First-principles data

Compound	System	Functional	Remark	Result
reaction Cu(P(CH3)3)(acac)* + O* → Cu(P(CH3)3)* + CH3C(O)2CHC(CH3)O* on Cu(111)	acac: acetylacetonate	harmonic transition-state theory on RPBE//rev-vdW-DF2	the saddle is only one stage's, and another may be higher; DFT didn't follow the whole path	200 °C forward rate constant per site at unit coverages, log10(k/s⁻¹) -0.7; 300 °C forward rate constant per site at unit coverages, log10(k/s⁻¹) 1.4; 400 °C forward rate constant per site at unit coverages, log10(k/s⁻¹) 2.8; log10 kb (s⁻¹ per site, unit coverages) at 300 °C 8.8
O loss from CH3C(O)2CHC(CH3)O* to give acac* + O* on Pt(111)	acac: acetylacetonate	harmonic transition-state theory on r2SCAN+rVV10//rev-vdW-DF2	the same calculation in rev-vdW-DF2 missed its lab check on barriers	lg(k_fwd/s⁻¹) at 200 °C 5.6; lg(k_fwd/s⁻¹) at 300 °C 7.0; lg(k_fwd/s⁻¹) at 400 °C 7.9; log10 kb (s⁻¹ per site, unit coverages) at 300 °C 3.4
reaction NiCp(NO)* → Ni(Cp)* + NO* on Al/Ni-terminated NiAl(110) precovered with 12.8 Al per nm²	A = 0.94 nm²	harmonic transition-state theory on rev-vdW-DF2	this method missed its lab check on clean surfaces' barriers; the surface itself rearranges; may be too fast, as any rise to the separated fragments isn't counted	lg(k_fwd/s⁻¹) at 200 °C 4.3; lg(k_fwd/s⁻¹) at 300 °C 5.7; lg(k_fwd/s⁻¹) at 400 °C 6.7; log₁₀ of the surface reaction probability per collision from the gas phase at 300 °C 0.0
reaction Rh(cod)(Cp)* → Rh(cod)* + (Cp)* on Rh(111) precovered with 7.6 O per nm²	1.57 nm² cell, cod: 1,5-cyclooctadiene	harmonic transition-state theory on r2SCAN+rVV10//rev-vdW-DF2	the same calculation in rev-vdW-DF2 missed its lab check on clean surfaces' barriers; the layer rearranges into a higher form than its reference, and a lower one may exist; the layer has a lower arrangement that the search missed; the energy of spin polarization is rev-vdW-DF2's; the search may have missed a lower arrangement of the layer; the path may rise further; only an estimate, as no saddle converged; the slab's lower magnetic state isn't used; may be too fast, as any rise to the separated fragments isn't counted	lg(k_fwd/s⁻¹) at 200 °C 1.7; lg(k_fwd/s⁻¹) at 300 °C 3.8; lg(k_fwd/s⁻¹) at 400 °C 5.2
reaction Cu(hfac)(cod)* → Cu(cyclo[CCH2CH2CHCHCH2CH2CH])(hfac)* + H* on Al-terminated θ-CuAl2(001)	cod: 1,5-cyclooctadiene, hfac: hexafluoroacetylacetonate	harmonic transition-state theory on r2SCAN+rVV10//rev-vdW-DF2	the same calculation in rev-vdW-DF2 missed its lab check on barriers; a bond is so stretched that an adsorbate may be little more than its pieces; a lower path, on which other bonds change too, may exist; it probably has a faster way to split	lg(k_fwd/s⁻¹) at 200 °C -1.1; lg(k_fwd/s⁻¹) at 300 °C 1.3; lg(k_fwd/s⁻¹) at 400 °C 3.0
Br-transfer step from adsorbed SiH2Br2 to the Mo(111) surface, SiH2Br2* → SiH2Br* + Br*	-	harmonic transition-state theory on r2SCAN+rVV10//rev-vdW-DF2	the same calculation in rev-vdW-DF2 missed its lab check on barriers; it probably has a faster way to split; the saddle is mainly another motion than the bond's breaking; further bonds break past the saddle	lg(k_fwd/s⁻¹) at 200 °C 12.5; lg(k_fwd/s⁻¹) at 300 °C 12.6; lg(k_fwd/s⁻¹) at 400 °C 12.6; log10 kb (s⁻¹ per site, unit coverages) at 300 °C -15.6; log₁₀ of the surface reaction probability per collision from the gas phase at 300 °C 0.0
the reaction SiF2* → SiF* + F* on Co/Si-terminated CoSi2(110)	-	harmonic transition-state theory on RPBE//rev-vdW-DF2	-	lg(k_fwd/s⁻¹) at 200 °C 4.7; lg(k_fwd/s⁻¹) at 300 °C 6.0; lg(k_fwd/s⁻¹) at 400 °C 7.0; log10 kb (s⁻¹ per site, unit coverages) at 300 °C 4.4; log₁₀ of the surface reaction probability per collision from the gas phase at 300 °C 0.0
the reaction SiF* → F* + Si* on Ir(100)	-	harmonic transition-state theory on rev-vdW-DF2	this method missed its lab check on barriers	lg(k_fwd/s⁻¹) at 200 °C -11.4; lg(k_fwd/s⁻¹) at 300 °C -7.1; lg(k_fwd/s⁻¹) at 400 °C -4.1; log10 kb (s⁻¹ per site, unit coverages) at 300 °C 7.6
Ru(acac)2(CO)2* → Ru(CH3C(O)CHC(CH2)O)(acac)(CO)2* + H* step on ruthenium (0001) bearing 7.5 adsorbed O atoms per nm²	1.59 nm² cell, acac: acetylacetonate	harmonic transition-state theory on r2SCAN+rVV10//rev-vdW-DF2	the same calculation in rev-vdW-DF2 missed its lab check on clean surfaces' barriers; may be too fast, as any rise to the separated fragments isn't counted	lg(k_fwd/s⁻¹) at 200 °C 12.6; lg(k_fwd/s⁻¹) at 300 °C 12.6; lg(k_fwd/s⁻¹) at 400 °C 12.7
COOH* → CO* + OH* on Hf/N-terminated HfN(100)	-	harmonic transition-state theory on rev-vdW-DF2	this method missed its lab check on barriers	lg(k_fwd/s⁻¹) at 200 °C 8.5; lg(k_fwd/s⁻¹) at 300 °C 9.2; lg(k_fwd/s⁻¹) at 400 °C 9.7; log10 kb (s⁻¹ per site, unit coverages) at 300 °C 0.8
transfer of a CH3CH(CH2)CH3 ligand from adsorbed Al(CH3CH(CH2)CH3)2(EtCp) to the Al-terminated Ni2Al3(10-11) surface, leaving Al(CH3CH(CH2)CH3)(EtCp)*	-	harmonic transition-state theory on optB88-vdW//rev-vdW-DF2	the same calculation in rev-vdW-DF2 missed its lab check on barriers; an adsorbate's ring lies on the surface, and has nearly left its metal; the barrier may be too low, as DFT didn't follow the whole path	lg(k_fwd/s⁻¹) at 200 °C 5.0; lg(k_fwd/s⁻¹) at 300 °C 6.3; lg(k_fwd/s⁻¹) at 400 °C 7.2; log10 kb (s⁻¹ per site, unit coverages) at 300 °C 1.3
SiH3CH3* → SiH2CH3* + H* on the Ni-terminated (100) surface of δ-Ni2Si (b < a < c setting) with 2.9 CH2CHCH2/nm² preadsorbed	A = 1.05 nm²	harmonic transition-state theory on RPBE//rev-vdW-DF2	the layer rearranges into a higher form than its reference, and a lower one may exist	lg(k_fwd/s⁻¹) at 200 °C 12.6; lg(k_fwd/s⁻¹) at 300 °C 12.7; lg(k_fwd/s⁻¹) at 400 °C 12.9; log10 kb (s⁻¹ per site, unit coverages) at 300 °C 13.1; log10 of the reactive sticking probability at 300 °C, assuming no blocking by the layer -2.1
the reaction SiH2Cl2* → SiH2Cl* + Cl* on Si-terminated tetragonal WSi2(112) precovered with 12.9 O per nm²	1.24 nm² cell	harmonic transition-state theory on rev-vdW-DF2	this method missed its lab check on clean surfaces' barriers; the surface itself rearranges; the barrier may be too high, as the path starts above the reactants' lowest state; the layer rearranges into a higher form than its reference, and a lower one may exist; may include a further rebuilding of the surface	lg(k_fwd/s⁻¹) at 200 °C -15.6; lg(k_fwd/s⁻¹) at 300 °C -10.8; lg(k_fwd/s⁻¹) at 400 °C -7.4; log10 kb (s⁻¹ per site, unit coverages) at 300 °C -12.6
the reaction Ni(PF3)4* → Ni(PF3)3* + PF3* on Ni/Si-terminated NiSi(111) precovered with 3.9 CH3 per nm²	1.54 nm² cell	harmonic transition-state theory on rev-vdW-DF2	this method missed its lab check on clean surfaces' barriers; the barrier may be too high, as the path starts above the reactants' lowest state; may be too fast, as any rise to the separated fragments isn't counted	lg(k_fwd/s⁻¹) at 200 °C -2.8; lg(k_fwd/s⁻¹) at 300 °C -0.3; lg(k_fwd/s⁻¹) at 400 °C 1.5; log10 of the reactive sticking probability at 300 °C, assuming no blocking by the layer -13.5
the reaction SiHCl3* → SiCl3* + H* on Si-terminated IrSi(011) (axes b < a < c) precovered with 3.8 PF3 per nm²	1.57 nm² cell	harmonic transition-state theory on r2SCAN+rVV10//rev-vdW-DF2	the same calculation in rev-vdW-DF2 missed its lab check on clean surfaces' barriers; may be too fast, as any rise to the separated fragments isn't counted	lg(k_fwd/s⁻¹) at 200 °C 9.2; lg(k_fwd/s⁻¹) at 300 °C 9.6; lg(k_fwd/s⁻¹) at 400 °C 9.8; log10 of the reactive sticking probability at 300 °C, assuming no blocking by the layer -3.3
Ru(PF3)4* → Ru(PF3)3* + PF3* on Al/Ru-terminated RuAl(110)	-	harmonic transition-state theory on r2SCAN+rVV10//rev-vdW-DF2	the same calculation in rev-vdW-DF2 missed its lab check on barriers; the slab's lower magnetic state isn't used	lg(k_fwd/s⁻¹) at 200 °C 7.0; lg(k_fwd/s⁻¹) at 300 °C 8.1; lg(k_fwd/s⁻¹) at 400 °C 8.8; log10 kb (s⁻¹ per site, unit coverages) at 300 °C 0.0
the reaction C2H6* → C2H5* + H* on Si-terminated Mo5Si3(110)	-	harmonic transition-state theory on optB88-vdW//rev-vdW-DF2	the same calculation in rev-vdW-DF2 missed its lab check on barriers; the barrier may be too low, as DFT didn't follow the whole path	lg(k_fwd/s⁻¹) at 200 °C 0.6; lg(k_fwd/s⁻¹) at 300 °C 2.3; lg(k_fwd/s⁻¹) at 400 °C 3.5; log10 kb (s⁻¹ per site, unit coverages) at 300 °C 1.8; log₁₀ of the surface reaction probability per collision from the gas phase at 300 °C -8.9
Ta(CH3O)4(NH)* → Ta(CH3OH)(CH3O)3N* on the N-terminated ε-TaN(10-11) surface	-	harmonic transition-state theory on RPBE//rev-vdW-DF2	-	lg(k_fwd/s⁻¹) at 200 °C 2.7; lg(k_fwd/s⁻¹) at 300 °C 4.7; lg(k_fwd/s⁻¹) at 400 °C 6.1; base-10 logarithm of the reverse reaction rate constant in s⁻¹ at 300 °C 5.3
COOH* ⟶ CO2* + H* on the Si-terminated ZrSi2(021) surface (c < a < b)	-	harmonic transition-state theory on optB88-vdW//rev-vdW-DF2	the same calculation in rev-vdW-DF2 missed its lab check on barriers	lg(k_fwd/s⁻¹) at 200 °C 6.9; lg(k_fwd/s⁻¹) at 300 °C 7.9; lg(k_fwd/s⁻¹) at 400 °C 8.5; log10 kb (s⁻¹ per site, unit coverages) at 300 °C 4.8
surface reaction N(CH3)2(a) → CH3NCH2(a) + H(a) on the Al termination of Al3Ta(110) in the presence of 17.2 preadsorbed Al atoms per nm²	A = 1.4 nm²	harmonic transition-state theory on optB88-vdW//rev-vdW-DF2	the same calculation in rev-vdW-DF2 missed its lab check on clean surfaces' barriers; the barrier may be too high, as the path starts above the reactants' lowest state; the saddle has no imaginary mode on a rigid slab	lg(k_fwd/s⁻¹) at 200 °C -3.0; lg(k_fwd/s⁻¹) at 300 °C 0.0; lg(k_fwd/s⁻¹) at 400 °C 2.0
reaction Ti(N(CH3)2)2Cl2* → Ti(N(CH3)2)2Cl* + Cl* on Al-terminated Al3Ti(110) precovered with 2.9 CH3CH(CH2)CH3 per nm²	A = 1.4 nm²	harmonic transition-state theory on r2SCAN+rVV10//rev-vdW-DF2	the same calculation in rev-vdW-DF2 missed its lab check on clean surfaces' barriers; the layer rearranges into a higher form than its reference, and a lower one may exist; the barrier may be too high, as the path starts above the reactants' lowest state; the search may have missed a lower arrangement of the layer; may be too fast, as any rise to the separated fragments isn't counted	lg(k_fwd/s⁻¹) at 200 °C 6.9; lg(k_fwd/s⁻¹) at 300 °C 8.2; lg(k_fwd/s⁻¹) at 400 °C 9.2
reaction SiH3N(CH3)2* → N(CH3)2* + SiH3* on Si-terminated PtSi(011) (axes b < a < c) precovered with 3.8 CH3 per nm²	A = 1.58 nm²	harmonic transition-state theory on r2SCAN+rVV10//rev-vdW-DF2	the same calculation in rev-vdW-DF2 missed its lab check on clean surfaces' barriers; may be too fast, as any rise to the separated fragments isn't counted	lg(k_fwd/s⁻¹) at 200 °C 8.5; lg(k_fwd/s⁻¹) at 300 °C 9.1; lg(k_fwd/s⁻¹) at 400 °C 9.6